| Formula | Space group | Theory | Remark | Result |
|---|---|---|---|---|
| Hf₂Ni₂Al | P4/mbm, tetragonal | r2SCAN | metallic, and in good metals electrons carry most of the heat | Pugh's ductility index (B/G) 2.24; longitudinal wave speed cL 4.87 km/s; vt 2.58 km/s; average elastic wave velocity vm 2.88 km/s; Debye temperature 342 K; amorphous limit of the lattice thermal conductivity 0.89 W/(m·K) |
| La₅Gd₃O₁₂ | P1, triclinic | r2SCAN | - | C44 50.5 GPa; C55 44.6 GPa; C66 43.7 GPa; C14 -0.1 GPa; C15 -0.2 GPa; C16 -0.1 GPa |
| Sr₂PdAgAl₄ | Amm2, orthorhombic | r2SCAN | - | color coordinate L* 73; a* (CIELAB colour) 3; CIE 1976 b* coordinate -3; CIE 1976 a,b chroma 4 |
| BiPuO4 | I41/amd | HSE06 | - | computed energy gap 0.0 eV |
| NaCuC₂ | P4/mmm, tetragonal | r2SCAN shifted to the HSE06 gap | - | computed absorption onset relative to the band gap 0.72 eV; threshold energy for direct absorption of 10 per micrometer 2.90 eV; direct-transition absorption coefficient α(589 nm) 0.00 per μm; photovoltaic efficiency limit of a 0.5 μm film from direct optical transitions 6.3 % |
| SrLaIn4 | Imm2 | r2SCAN | - | C11 86.7 GPa; C12 25.2 GPa; C13 44.9 GPa; C22 80.2 GPa; C23 32.3 GPa; C33 62.1 GPa |
| ErTmAg2S4 | P2/m | r2SCAN+rVV10 | - | electron band mass 1.10 m0 |
| ZrPt₄Al₃ | R3̄m, rhombohedral | r2SCAN | - | computed band gap with SOC 0.00 eV |
| Sr3Sn5 | Cmcm | r2SCAN | - | Sn 5s electron count per atom (filled states) 1.6; normalized first moment of the occupied Sn 5s projected density of states about EF -7.07 eV; Sn 5p electron count per atom (filled states) 3.1; normalized first moment of the occupied Sn 5p projected density of states about EF -2.36 eV |
| Cs₂RbUBr₈ | P2/m, monoclinic | r2SCAN+rVV10 | - | closest U–Br contact distance 2.67 Å; closest Cs–Br contact distance 3.41 Å; closest Rb–Br contact distance 3.56 Å |
| CaBi2S4 | Cmcm | r2SCAN+rVV10 shifted to the HSE06 gap | - | computed absorption onset relative to the band gap 0.19 eV; threshold energy for direct absorption of 10 per micrometer 2.51 eV; direct-transition absorption coefficient α(589 nm) 2.9 per μm; photovoltaic efficiency limit of a 0.5 μm film from direct optical transitions 23.0 % |
| Y2FeSi2 | Immm | r2SCAN | - | mean atomic volume 20 Å³ per atom |
| NiMn15O32 | R-3m | r2SCAN+U | - | onset of opposite-spin states below the top of the valence band 0.24 eV; energy of the other spin channel's band edge above the conduction band minimum 0.19 eV |
| Ti₂Fe₂RhIrAl₂ | P4̄m2, tetragonal | r2SCAN | - | Ti 3d electron count per atom (filled states) 2.8; VBM-referenced center of mass of the occupied Ti 3d partial DOS -2.68 eV; Fe 3d electron count per atom (filled states) 7.0; VBM-referenced center of mass of the occupied Fe 3d partial DOS -1.52 eV; Rh 4d electron count per atom (filled states) 8.3; VBM-referenced center of mass of the occupied Rh 4d partial DOS -3.62 eV |
| BaPdTeO₆ | P312, trigonal | r2SCAN | - | energy separation between the two highest valence bands 0.21 eV |
| AgAuZn₆ | R3̄, rhombohedral | r2SCAN | - | 4d-projected local density of states at the Fermi level per eV per silver atom 0.028; 5d-projected local density of states at the Fermi level per eV per gold atom 0.063; 3d-projected local density of states at the Fermi level per eV per zinc atom 0.005 |